Computed values

crystal & system & theory & remark & result \\
\hline
clean NiSi(010) surface (indexed in Pnma with b as the shortest axis) & C atom (in C8H13Pt; bonded to 3 H and Pt; C-Pt 2.07 Å) of reacted Pt(MeCp)Me3 (split into C8H13Pt (on Si) and CH3 (on Si)), adsorbed at a surface density of 0.89 × 10¹⁴ per cm² & r²SCAN ΔSCF on r²SCAN+rVV10 geometries & not checked against measurements; the thin slab distorts; the surface is metastable, as it has a lower form; other products may be lower & shift in carbon 1s binding energy from that of carbon bonded to 3 H and Pt in gaseous trimethyl(methylcyclopentadienyl)platinum(IV), after addition of the adsorbate-free surface's work function -0.59 eV; initial-state part of the C 1s shift (relative to C bonded to 3 H and Pt in gaseous Pt(MeCp)Me3, after adding the adsorbate-free surface's work function) 1.28 eV; final-state (screening) part of the C 1s shift (relative to C bonded to 3 H and Pt in gaseous Pt(MeCp)Me3, after adding the adsorbate-free surface's work function) -1.87 eV \\
a-HfO2/a-SiO2 interface with a nearby oxygen vacancy & 0.3 Å into the amorphous HfO2 from interface 1, total charge 0, reaction: the O vacancy + H2 → 2 H on its cations & r²SCAN + harmonic transition-state theory & one path at one site in one model; the H2 is bound to the site; only H's modes are counted; no tunnelling; not checked against measurements & deuterium kinetic isotope effect (k_H/k_D) for the backward reaction at 125 °C 2.0; deuterium kinetic isotope effect (k_H/k_D) for the backward reaction at 400 °C 1.7 \\
F-terminated α-Al2O3(0001) (15.3 F/nm²) & ligand transfer F* + SiCl4 → Cl* + SiFCl3, which hands Cl to a top Al atom (originally bonded to 3 O and 3 F; already with 1 Cl in place of as many F), 1.37 nm² supercell & rev-vdW-DF2//r²SCAN+rVV10 & not checked against measurements; a surface atom is also pulled from its site & final-state energy before desorption, relative to the separated reactants 1.30 eV \\
MoBr on Si-terminated tetragonal MoSi2(112) & - & rev-vdW-DF2 & - & adsorbate net charge from Bader charge analysis -0.03 e; ΔWF on adsorption, 1.24 nm² per adsorbate 0.33 eV; highest harmonic vibrational frequency of the adsorbate 292 cm⁻¹ \\
intermediate 2 of the aqueous WO2(OH)-OWO2OH + HCl reaction (W-O bond breaking, cluster model of WO3) & 3 further explicit waters, etchant at 1 mol/L, its parts already together, a path on which the metal first binds the new group; at this point: with the bond whole and a new group other than water on the metal & B3LYP-D4/C-PCM & - & W-O bond distance (bond to the leaving group) 2.280 Å; tungsten–chlorine distance in the new bond 2.410 Å; new bond–leaving group bond angle 81 degrees \\
gaseous LaCl3(NCMe) & NCMe: acetonitrile & PBE0-D3(BJ) & - & dipole moment 10.41 D; HOMO energy level -8.18 eV; calculated HOMO-LUMO energy gap 6.47 eV; zero point energy 128.6 kJ mol⁻¹; S°_298 477 J/(mol K); harmonic vibrational frequency of the most intense IR band 311 cm⁻¹ \\
amorphous oxide with a metal composition of In:Ga:Zn = 4:2:3 & O atom (bonded to 2 In and 1 Ga; 2.79 Å from the defect) at interstitial H (charge -1; as H on metal; nearest metals In at 1.8 Å, Zn at 2.3 Å, In at 2.8 Å, Zn at 3.0 Å and Zn at 3.1 Å) & LAK on r²SCAN geometries & such values missed their lab check; a learned potential made the glass; usually not the lowest form at this charge & NQCC C_Q for ¹⁷O 4.27 MHz \\
adsorbed CH3C on Si-terminated C54-TiSi2(111) & - & rev-vdW-DF2 & - & shortest C-Si distance (adsorbate C, surface Si) 1.89 Å; shortest C-Ti distance (adsorbate C, surface Ti) 2.23 Å; C–C bond distance in the adsorbate 1.55 Å; C-H bond length of the adsorbed species 1.10 Å \\
adsorbate-free Mo(110) surface & ordered monolayer of the carboxylic acid C9H18O2 (R-COOH → RCOO* + ½ H2, R = octyl), packing density 4.77 molecules/nm², 1 per supercell & rev-vdW-DF2 & this kind of calculation missed its lab check; such tilts were far too large; a carboxylate has bent over, and binds through its carbon too & angle between the chain axis and the surface normal 37 degrees \\
CH3-terminated a-SiO2 (a proxy for SiOCH, with Si-CH3 and OH coverages of 2.8 and 1.4 nm⁻², respectively) holding the species formed in O-H* + WF6 → O-WF5* + HF & H2 adsorbed, A = 1.45 nm², P = 10 Pa & transition-state theory on HSE06-D3(BJ)//r²SCAN+rVV10 & not checked against measurements; one patch of a glass that a learned potential made; the slab may have a lower form & log10 of the equilibrium fractional coverage by the intact molecule at 250 °C, ignoring reactions -7.0 \\
m-ZrO2(-111) fluorinated to 18.0 F per nm² & ligand transfer F* + AlCl(CH3)2 → Cl* + AlF(CH3)2, which hands Cl to a top Zr atom (originally bonded to 5 F and 3 O), 1.33 nm² supercell & r²SCAN+rVV10 & this method missed its lab check on barriers; a higher saddle may lie on the way; other bonds change too; the barrier may be largely the molecule's release from another site; the product has a lower form; the starting site has a lower form; the surface is metastable, as it has a lower form & largest cumulative energy rise from any state to a later one on the reaction and desorption pathway 2.44 eV \\
cyclo[CCCH2CH2CCHCHCH2]* + O* → cyclo[CCCH2CHCCHCHCH2]* + OH* on Rh(211) & - & harmonic transition-state theory on rev-vdW-DF2 & this method missed its lab check on barriers & log10(k_f/s⁻¹) at 200 °C, per site at unit coverages 1.2; log10(k_f/s⁻¹) at 300 °C, per site at unit coverages 3.2; log10(k_f/s⁻¹) at 400 °C, per site at unit coverages 4.7; log10 of the backward rate constant in site⁻¹ s⁻¹ at 300 °C and unit coverages 0.7 \\
amorphous oxide with a metal composition of In:Ga:Zn = 1:3:2 & H atom (neighbours Ga at 1.62 Å (which has 3 O); nearest O at 2.58 and 2.60 Å) at an O vacancy holding one H (charge 0; as H on metal; the missing O was bonded to 1 In and 3 Ga; nearest metals Ga at 1.7 Å, In at 2.2 Å, Ga at 2.3 Å, Ga at 2.4 Å and Ga at 3.0 Å) & HSE06 on r²SCAN geometries & a learned potential made the glass; this form is never the stable one in HSE06 & s-channel spin population in the atom's projector augmented-wave sphere 0.023 electrons \\
c-silicon & (O_i + V_Si) complex, charge -1, spin 1/2, about C2v symmetry, nucleus: Si with 4 Si at 2.36 to 2.38 Å, 2.38 Å from the atom with the most spin, mean of 2 alike & r²SCAN on HSE06 geometries & - & local spin population from Voronoi analysis 0.045 electrons \\
underdense amorphous InGaZnO4 of density 5.53 g/cm³ & Ga atom (with a share of the trapped electrons; neighbours O at 1.84, 1.90 and 1.93 Å; nearest metal Zn at 2.34 Å; 1.7 Å from the defect) at an O vacancy (charge 0; the missing O was bonded to 2 Ga and 3 Zn; nearest metals Zn at 1.7 Å, Ga at 1.7 Å, Ga at 2.3 Å, Zn at 2.4 Å and Zn at 2.5 Å) & LAK ΔSCF on r²SCAN geometries & not checked against measurements; a learned potential made the glass & Ga 2p chemical shift in binding energy, referenced to the average of all Ga sites in the defect-free film -0.36 eV \\
otherwise H-covered Si(001)-2×1 & reaction Ga(CH3)3(g) → Ga(CH3)2* + CH3* (dissociative adsorption; Ga(CH3)2 goes to the Ge atom and CH3 to the Si atom) at neighbouring atoms of two dimers in one row (bare Si and bare Ge), 2.36 nm² cell & r²SCAN+rVV10 & this method missed its lab check on barriers; no saddle was found; the barrier from the intact adsorbed state is unknown & energy barrier measured from the start of the path 0.00 eV \\
an extra Al atom in amorphous SiO2 & mean over cells' lowest sites & r²SCAN+rVV10 on r²SCAN geometries & not checked against measurements; a learned potential made the glass & (+1/+3) level relative to the valence band maximum 1.62 eV; (0/+1) level relative to the valence band maximum 4.09 eV \\
an extra H atom in amorphous TiSi & mean over cells, at the most stable site & r2SCAN meta-GGA & a learned potential made the glass & distance from H to the nearest host atom 1.85 Å; coordination number of H 4 \\
Ge-N bond breaking by aqueous HF etchant on surface-oxidized Ge nitride (surface cluster model Ge(OH)3-NHGe(OH)3) & 3 added explicit waters, c(etchant) = 1 mol/L, along the associative path & PBE0-D3(BJ)/SMD//B3LYP-D4 & this method missed its lab check; the change with temperature is unreliable & log₁₀(k_TST/s⁻¹) per bond (80 °C, [etchant] = 1 M) 7.5 \\
Ni segregant at the Ti-terminated Ru(0001)/TiN(111) coincidence interface & 1 solute per 1.01 nm², 16:13 surface unit cell match, twist angle 13.9°, TiN strain 0.3% and 0.3% & r2SCAN meta-GGA & not checked against measurements; an idealized interface, with no sites tried inside the TiN; the conductor would break within itself first & surface segregation energy E_seg^surf relative to substitution in bulk Ru, solute on the TiN fracture surface (negative if bound) -0.21 eV \\
one Pd atom on a free-standing 1H-TaS2 sheet with an isolated Ta vacancy & as adsorbed, periodic sheet model with 47 atoms & rev-vdW-DF2 & - & WF, atom side 5.82 eV \\
layered Ruddlesden-Popper perovskite Sr3Hf2O7 & (001) film at +2% biaxial strain, space group Cmc21 & r²SCAN+rVV10 & not checked against measurements & Hf-site ECoN 6; maximum deviation of hafnium from its ideal crystallographic position 0.08 Å; maximum deviation of oxygen from its ideal crystallographic position 0.42 Å \\
dissociative ionization of gaseous Nb(SH)2 to Nb(SH)⁺ + SH + 2e⁻ by electron impact & - & CCSD(T)//ωB97X-D3(BJ) & not checked against measurements & E_th (thermochemical, 0 K) 10.81 eV \\
a shorted capacitor of polar (Pca21) Hf0.5Zr0.5O2 (111) between Ru(0001) electrodes & 6 cation planes thick, ordered alloy, hcp Ru strained to fit the film, abrupt single-domain model, polarization counted from cubic fluorite, with 1/2 H added for each outermost cation at its top interface, polarized toward the top interface & LDA on r²SCAN+rVV10 geometries & not checked against measurements & top-interface CBO shift from the stoichiometric-interface value -0.09 eV \\